Computed values

Q: What does DFT (PBE) give for InAl7N4P4 (Cm) ((010) in-plane biaxial strain of +1%) (remark: doubtful: the gap is so narrow that the bands may be inverted)?
A: The mean electron mass is 0.21 m_e.

Q: What does PBEsol+D3(BJ) give for BiLaBaI8 (C2)?
A: The mean electron mass is 0.47 m_e.

Q: What does DFT-LDA give for GaB2N2P (P3m1) (at 5 GPa)?
A: The mean electron mass is 0.40 m_e.

Task: estimate the PBEsol+D3 result for AlIn2N3 (Cmc2_1) ((100) in-plane biaxial strain of +1.5%).
Answer: mean electron mass 0.10 m_e

Task: estimate the mBJ result for cristobalite-like BPO4 ((001) in-plane biaxial strain of +1.6%).
Answer: mean electron mass 0.70 m_e

Q: What does DFT (PBEsol) give for ZnSiN2 (R3m) (at 10 GPa) (remark: doubtful)?
A: The mean electron mass is 0.45 m_e.

Task: estimate the DFT (PBEsol) result for ZrHfO4 (R-3m).
Answer: mean electron mass 0.81 m_e

Q: What does TPSS give for pyrochlore Cd2Sb2O7?
A: The mean electron mass is 0.20 m_e.

Task: estimate the PBEsol+D3(BJ) result for Al4PAs3 (Amm2).
Answer: mean electron mass 0.29 m_e

Q: What does DFT (PBEsol) give for TiSnPb2O6 (P4/mmm) (under 4 GPa pressure) (remark: doubtful)?
A: The mean electron mass is 0.69 m_e.

Task: estimate the DFT (PBE) result for ZnMgSiGeO6 (R3).
Answer: mean electron mass 0.32 m_e

Q: What does DFT (PBE) give for HgCuSBr (Pmma) ((100) in-plane biaxial strain of +1%)?
A: The mean electron mass is 0.28 m_e.